According to optB88-vdW, PbP (space group P-3m1) has a mean density of states in a window of roughly ±0.2 eV centred on E_F of 0.636 states/eV per atom, an avg. Fermi velocity v_F of 6.923 10⁵ m/s, an elastic stiffness constant C11 of 89.64 GPa, an elastic stiffness constant C12 of 49.72 GPa, an elastic stiffness constant C13 of 25.75 GPa and an elastic stiffness constant C33 of 51.44 GPa.
At the optB88-vdW level, Cu2HgPbS2Te2 (space group Fmm2) shows a mean density of states in a window of roughly ±0.2 eV centred on E_F of 0.416 states/eV per atom.
According to GGA-PBEsol, TiNi3 (space group Pmmn) (at 15 GPa) (remark: doubtful: the average over energy may be far from the value at the Fermi level itself, and can even change the other way) has a mean density of states in a window of roughly ±0.2 eV centred on E_F of 0.445 states/eV per atom.
According to optB88-vdW, iron disilicide (space group P6/mmm) has a mean density of states in a window of roughly ±0.2 eV centred on E_F of 0.571 states/eV per atom, an avg. Fermi velocity v_F of 4.876 10⁵ m/s, a spin polarisation in the vicinity of the Fermi level of -25.81 % and a largest single-site spin moment (m_max) of 2.300 μB.
At the WC level, U2BiN2 (space group I4/mmm) (biaxial ε_∥ = +1.6%, (001) plane) shows a mean density of states in a window of roughly ±0.2 eV centred on E_F of 1.692 states/eV per atom, a spin polarisation in the vicinity of the Fermi level of 97.48 % and a largest single-site spin moment (m_max) of 1.379 μB.
According to r2SCAN meta-GGA, Pb5GeSn4 (space group R3m) has a mean density of states in a window of roughly ±0.2 eV centred on E_F of 0.192 states/eV per atom.
At the GGA-PBEsol level, MnAgTl2Te4 (space group I-42m) shows a mean density of states in a window of roughly ±0.2 eV centred on E_F of 0.375 states/eV per atom, a spin polarisation in the vicinity of the Fermi level of -51.61 %, a Voigt–Reuss–Hill shear modulus of 8.85 GPa, a Young's modulus E in the Hill approximation of 24.50 GPa, an elastic stiffness constant C11 of 46.29 GPa and an elastic stiffness constant C12 of 31.75 GPa.
At the HSE06 hybrid DFT level, beta-strontium disilicide shows a mean density of states in a window of roughly ±0.2 eV centred on E_F of 0.259 states/eV per atom.
At the GGA-PBEsol level, TiIrRhIn (space group I-4m2) shows a mean density of states in a window of roughly ±0.2 eV centred on E_F of 0.302 states/eV per atom and an avg. Fermi velocity v_F of 6.331 10⁵ m/s.
According to HSE06 hybrid DFT, potassium tetrafluoroaurate (space group P4/mmm) has a mean density of states in a window of roughly ±0.2 eV centred on E_F of 0.092 states/eV per atom.
At the r2SCAN meta-GGA level, body-centered cubic tantalum metal shows a mean density of states in a window of roughly ±0.2 eV centred on E_F of 1.280 states/eV per atom, an avg. Fermi velocity v_F of 6.123 10⁵ m/s and an energy relative to the Pm-3n phase of -11.26 meV per atom.
At the GGA-PBEsol level, Sc5Ag4Tl (space group P4/mmm) (remark: doubtful: the average over energy may be far from the value at the Fermi level itself, and can even change the other way) shows a mean density of states in a window of roughly ±0.2 eV centred on E_F of 0.896 states/eV per atom.
According to HSE06 hybrid DFT, ZrV2 (space group P6/mmm) has a mean density of states in a window of roughly ±0.2 eV centred on E_F of 1.007 states/eV per atom.
According to r2SCAN meta-GGA, FePdN2 (space group I-42d) has a mean density of states in a window of roughly ±0.2 eV centred on E_F of 0.733 states/eV per atom.
At the LAK level, Co2Ge3 (space group C2/c) shows a mean density of states in a window of roughly ±0.2 eV centred on E_F of 0.351 states/eV per atom.
At the HSE06 hybrid DFT level, Ni2Cu2Al3 (space group I4mm) (-1.2% biaxial strain in the (001) plane) shows a mean density of states in a window of roughly ±0.2 eV centred on E_F of 0.230 states/eV per atom, an elastic strain energy of 1.361 meV per atom and an average in-plane stress (tensile positive) of -1.816 GPa.
According to HSE06 hybrid DFT, Ti4VN4 (space group I4/m) has a mean density of states in a window of roughly ±0.2 eV centred on E_F of 0.314 states/eV per atom.
According to GGA-PBEsol, Fe2Mn3Pt2Ni (space group Pmm2) (+3% biaxial strain in the (001) plane) has a mean density of states in a window of roughly ±0.2 eV centred on E_F of 1.114 states/eV per atom, a spin polarisation in the vicinity of the Fermi level of 16.60 %, a largest single-site spin moment (m_max) of 2.827 μB, an elastic strain energy of 11.02 meV per atom and an average in-plane stress (tensile positive) of 4.794 GPa.
According to optB88-vdW, TiSnTaS6 (space group R3) (biaxial ε_∥ = +1.6%, (0001) plane) has a mean density of states in a window of roughly ±0.2 eV centred on E_F of 0.212 states/eV per atom.
At the GGA-PBEsol level, BaAg2As2 (space group I4/mmm) shows a mean density of states in a window of roughly ±0.2 eV centred on E_F of 0.406 states/eV per atom.
According to DFT-LDA, LaCoPb6 (space group P4/mmm) has a mean density of states in a window of roughly ±0.2 eV centred on E_F of 0.780 states/eV per atom.
At the r2SCAN meta-GGA level, NbMoAl6 (space group P4/mmm) ([001] axis strained uniaxially by -1.5%) shows a mean density of states in a window of roughly ±0.2 eV centred on E_F of 0.434 states/eV per atom, an elastic strain energy of 2.655 meV per atom and a σ_uniaxial (tensile > 0) of -3.692 GPa.
According to GGA-PBEsol, NbRh (space group Cmmm) has a mean density of states in a window of roughly ±0.2 eV centred on E_F of 0.900 states/eV per atom and an avg. Fermi velocity v_F of 4.017 10⁵ m/s.
According to rMGGAC, potassium hexabromoiridate(IV) (space group Fm-3m) has a mean density of states in a window of roughly ±0.2 eV centred on E_F of 0.962 states/eV per atom.